DFT results

compound  space group  system  theory  result
ReCo₂Si  Fm-3m  -  LDA  net moment 0.21 μB/atom
AlB4NP4  R3m  at 5 GPa  rSCAN  density of states within about 0.2 eV of the Fermi level 0.163 states/eV per atom
Cr₃Hf₂Ta₃C₈  P2/m  -  HISS  calculated band gap 0.00 eV
lithium niobate-type ZnGeO₃  -  -  PBEsol+SOC  mean electron mass 0.22 m_e
RuCo₃Si₈  Cmmm  12 GPa  r²SCAN  lattice constant a 7.439 Å; lattice constant b 10.79 Å; lattice constant c 3.706 Å; density 5.609 g/cm³; mean distance to the nearest neighbour 2.263 Å; shortest distance from Ru to its first shell of neighbours 2.371 Å
Br  Cmce  -  HSE06+D3  calculated smallest direct gap 2.950 eV
cubic perovskite SrSnO₃  -  biaxially strained by +3% in the (111) plane, cell otherwise fixed  r²SCAN  energy relative to the unstrained cell 26.50 meV/atom; mean in-plane stress, positive in tension 10.24 GPa
PbS₂  P6₃mc  -  GW (G₀W₀@HSE06)  calculated band gap 0.60 eV
PbGeGa₂F₁₀  C2  -  GGA-PBEsol  mean electron mass 0.61 m_e
C₁₂H₁₂F₁₂  P-1  -  LDA  calculated band gap 6.01 eV
PbB₂Te₄  I422  -  GGA-PBEsol  energy of formation 0.14 eV/atom
Nb2MoO8  Cmm2  -  evGW@r²SCAN  calculated band gap 3.02 eV